Calculated properties

HSE06 predicts that the calcium–vacancy complex (Ca_Al–v_N) in aluminum nitride (charge -1, spin 1/2, about C1 symmetry, nucleus: N with 4 Al at 1.88 Å, 1.88 Å from the atom with the most spin) has a net p spin on the atom (in its PAW sphere) of 0.020 electrons.